We ran transition-state theory on optB88-vdW//r²SCAN+rVV10 on the reaction 2 PC6H6O3* → PC6H6O2* + PC6H5O3* + HO* at a full inhibitor layer of phenylphosphonic acid (bound by PhPO3H2 → PC6H6O3* + ½ H2; 4.5 per nm²) on bare TiN(100) slab (in-plane cell area 1.78 nm²) (remark: r2SCAN+rVV10 missed its lab check on layers' densities and losses; a higher saddle may lie on the way; other bonds change too; the products may lie far above their lowest places; with estimated vibrations) and found that its lg(k_rev/s⁻¹), T = 250 °C is 9.3.